Computed values

- O_i near the SiO2/4H-SiC(1-100) interface, 5.5 Å into the 4H-SiC from interface 2, bonded to 1 C + 1 Si at charge 0, bonded to 4 Si at charge -2: HSE06 (remark: one site in one model; a metastable level; its depth differs with its charge; this method missed its lab check) (-1/-2) charge transition level above the VBM of 4H-SiC 1.61 eV, energy of the 4H-SiC CBM above the -1/-2 transition level 1.52 eV, ε(-1/-2) − E_VBM, a-SiO2 4.10 eV, E_CBM(a-SiO2) − ε(-1/-2) 3.37 eV